DFT (PBEsol) run on TiRuRhAl (F-43m), (110) surface, 8.5 Å film finished: density of states within about 0.2 eV of the Fermi level = 0.508 states/eV per atom
DFT (PBEsol) run on tetragonal PdCo2Ti2(100) surface (P4/mbm), 13.5 Å film finished: density of states within about 0.2 eV of the Fermi level = 0.985 states/eV per atom
GAM run on Rh2BaGeP, film, in (100) orientation,, about 8 Å thick, with Ru for the outermost Rh finished: density of states within about 0.2 eV of the Fermi level = 0.578 states/eV per atom
r2SCAN+SOC run on monoclinic ZrHfS2Te2 (C2/m) finished: density of states within about 0.2 eV of the Fermi level = 0.108 states/eV per atom
PBEsol+SOC run on Y2Sb, (001) film, about 8 Å thick, with Lu for the outermost Y finished: density of states within about 0.2 eV of the Fermi level = 0.815 states/eV per atom
DFT (PBEsol) run on tetragonal Al3Au4(110) surface (I4/mmm), 12.2 Å film (remark: doubtful) finished: density of states within about 0.2 eV of the Fermi level = 0.308 states/eV per atom
HSE06 hybrid DFT run on orthorhombic In2PSb(110) surface (Amm2), 6.4 Å film finished: density of states within about 0.2 eV of the Fermi level = 0.327 states/eV per atom
DFT (PBEsol) run on orthorhombic Cu5Pt6As(001) surface (Immm), 17.6 Å film finished: density of states within about 0.2 eV of the Fermi level = 0.476 states/eV per atom
DFT (PBEsol) run on BaCuGa2 (Cmcm), (001) surface, 10.6 Å film (remark: doubtful) finished: density of states within about 0.2 eV of the Fermi level = 0.591 states/eV per atom
DFT (PBEsol) run on YRuRhSn (F-43m), (110) surface, 9.2 Å film finished: density of states within about 0.2 eV of the Fermi level = 0.609 states/eV per atom
EV93 run on WV2IrO8 (Imm2), (010) surface, 9.9 Å film finished: density of states within about 0.2 eV of the Fermi level = 0.330 states/eV per atom, spin polarisation near the Fermi level = 99.57 %, largest spin moment on one atom = 1.288 μB
vdW-DF3-opt2 run on tetragonal In3Zn2(100) surface (P4/mbm), 14.4 Å film finished: density of states within about 0.2 eV of the Fermi level = 0.374 states/eV per atom
optB88-vdW run on rhombohedral CuPt2Co4 (R-3m) finished: density of states within about 0.2 eV of the Fermi level = 0.995 states/eV per atom, spin polarisation near the Fermi level = -66.13 %, largest spin moment on one atom = 1.721 μB
vdW-DF run on monoclinic Sc5YP6(010) surface (C2/m), 16.9 Å film finished: density of states within about 0.2 eV of the Fermi level = 0.209 states/eV per atom
HSE06+D3(BJ) run on PtPdTe3S (P3m1) (remark: doubtful: the average over energy may be far from the value at the Fermi level itself, and can even change the other way) finished: density of states within about 0.2 eV of the Fermi level = 0.370 states/eV per atom
HSE06 hybrid DFT run on tetragonal PtRu2Sc3(110) surface (P4/mmm), 9.1 Å film finished: density of states within about 0.2 eV of the Fermi level = 0.565 states/eV per atom
r2SCAN meta-GGA run on hexagonal AlYMg (P6_3/mmc) finished: density of states within about 0.2 eV of the Fermi level = 0.295 states/eV per atom
HSE06 hybrid DFT run on rhombohedral PtRh(10-11) surface (R-3m), 7.0 Å film finished: density of states within about 0.2 eV of the Fermi level = 0.981 states/eV per atom
SOGGA run on AuAgCuIn (P3m1), (11-20) surface, 7.5 Å film finished: density of states within about 0.2 eV of the Fermi level = 0.359 states/eV per atom
OFR2 run on TiW2NbO8 (Cmm2), (010) surface, 10.3 Å film finished: density of states within about 0.2 eV of the Fermi level = 0.419 states/eV per atom
DFT (PBEsol) run on trigonal VHf2C3(10-10) surface (P-3m1), 10.9 Å film finished: density of states within about 0.2 eV of the Fermi level = 0.519 states/eV per atom
DFT (PBEsol) run on monoclinic MoSc5N6(010) surface (C2/m), 4.7 Å film finished: density of states within about 0.2 eV of the Fermi level = 0.486 states/eV per atom
vdW-DF3-opt1 run on tetragonal ZnRu2W(110) surface (P4/mmm), 4.3 Å film finished: density of states within about 0.2 eV of the Fermi level = 1.027 states/eV per atom
r2SCAN meta-GGA run on cubic Ga2Mg6N(111) surface (Fm-3m), 5.0 Å film (remark: doubtful) finished: density of states within about 0.2 eV of the Fermi level = 0.458 states/eV per atom
DFT (PBEsol) run on orthorhombic Mo4WGe10(001) surface (Fmmm), 11.7 Å film finished: density of states within about 0.2 eV of the Fermi level = 0.662 states/eV per atom
HSE06 hybrid DFT run on tetragonal ZnNiRhHf (I-4m2) finished: density of states within about 0.2 eV of the Fermi level = 0.263 states/eV per atom, mean Fermi velocity = 7.468 10⁵ m/s
r2SCAN meta-GGA run on Ti2Al3 (I4/mmm), (100) surface, 4.2 Å film finished: density of states within about 0.2 eV of the Fermi level = 0.958 states/eV per atom
rVV10 run on TaTe2 (R3m), sheet, 3 layers finished: density of states within about 0.2 eV of the Fermi level = 0.965 states/eV per atom
DFT (PBEsol) run on rhombohedral TiTa3C4(11-20) surface (R-3m), 7.8 Å film finished: density of states within about 0.2 eV of the Fermi level = 0.351 states/eV per atom
HSE06 hybrid DFT run on Nb2Fe (I4/mcm), (100) surface, 9.0 Å film finished: density of states within about 0.2 eV of the Fermi level = 0.629 states/eV per atom, spin polarisation near the Fermi level = 4.09 %, largest spin moment on one atom = 2.710 μB
DFT (PBEsol) run on orthorhombic BiSc3Te2(001) surface (Immm), 18.6 Å film finished: density of states within about 0.2 eV of the Fermi level = 0.751 states/eV per atom
r2SCAN meta-GGA run on MgHfZrAg, (110) film, about 9 Å thick, with Li for the outermost Ag finished: density of states within about 0.2 eV of the Fermi level = 0.973 states/eV per atom